Computed values

compound & symmetry & theory & calculated density [g cm⁻³] & decomposition energy (negative if stable) [meV atom⁻¹] & cohesive energy Ec [eV atom⁻¹] & electronic density of states at the Fermi level N(EF) [per eV per atom] \\
\hline
Ga6Pt5Ba3 & P-62m, No. 189 & r²SCAN & 8.79 & 208 & 4.36 & 0.67 \\